Crystal  Theory  Change in entropy from reactants to products at 298 K and 1 bar [J/(mol K)]  Reaction zero-point energy change ΔE_ZPE [kJ mol⁻¹]
gas-phase reaction RhH2Cl + H2 → RhH3 + HCl  ωB97X-D3(BJ)  9.8  4.5